Computed values

Mg-Hf-Pt compound Mg4HfPt5 (P4/mmm) by r²SCAN (remark: elastically unstable) -> D_calc 12.9 g/cc
palladium silver telluride (Pd5Ag2Te) (I4mm) by r²SCAN -> D_calc 11 g/cc
Ge4Te3S (P2/c) by r2SCAN+rVV10 -> D_calc 5.70 g/cc
HoWO4Cl (C2/m) by r²SCAN -> D_calc 6.21 g/cc
strontium platinum gallium germanide (Sr2Pt4Ga3Ge) (P-4m2) by r²SCAN (remark: elastically unstable) -> D_calc 10.4 g/cc
iron vanadium oxide (FeV3O8) (C2) by r2SCAN+U -> D_calc 2.07 g/cc
Fe3Pt2 (I4/mmm) by r²SCAN -> D_calc 13.6 g/cc
Cs2Na(CO3)2 (R-3m) by r²SCAN -> D_calc 3.76 g/cc
Ge2SiF8 (C2/m) by r2SCAN+rVV10 -> D_calc 3.39 g/cc
nickel zirconium fluoride (NiZrF6) (Fm-3m) by r2SCAN+U -> D_calc 3.41 g/cc
LaPtAsO (P4/nmm) by r²SCAN -> D_calc 9.39 g/cc
Ba3AgGa2 (Cmmm) by r²SCAN -> D_calc 5.39 g/cc
La-Zr-Co compound LaZr2Co9 (R-3m) by r²SCAN -> D_calc 8.31 g/cc
copper chromium rhodium selenide (CuCr4RhSe8) (F-43m) by r²SCAN -> D_calc 5.90 g/cc
lanthanum magnesium nitride (La3MgN3) (P4/mmm) by r²SCAN -> D_calc 5.94 g/cc
yttrium fluoride (YF3) (P63/mmc) by r²SCAN (remark: elastically unstable) -> D_calc 5.25 g/cc [measured: YF3 (Pnma): density = 5.069 g/cm³]